Calculations on SnK<sub>2</sub>O<sub>3</sub> (Pnma) with r²SCAN yield a bulk modulus of 52 GPa. Calculations on InGdO<sub>3</sub> (Ibca) with r²SCAN yield a bulk modulus of 150 GPa.